DFT results

compound; space group; system; theory; surface energy per unit area [J/m^2]
Cs11KMg2Ge16; P21; (111) surface; r²SCAN; 0.18
SrPbIn2Ge8N14; P-4; (110) surface; r²SCAN; 1.42
Tl2CdTe4; I-4; (121) surface; r2SCAN+rVV10; 0.40
Rh2ZnTe; Fm-3m; (111) surface; r2SCAN+rVV10; 0.73
Al1 Cr1 Ge11 Ru11; P3; (20-21) face; r²SCAN; 1.91
C1 Ir3 Zr5; P63/mcm; (20-21) face; r²SCAN; 1.97
Ge1 Ti1 V1; P4/nmm; (110) face; r²SCAN; 2.14
Ba1 Cl1 H3 Mg1; Pnma; (001) face; r²SCAN; 0.39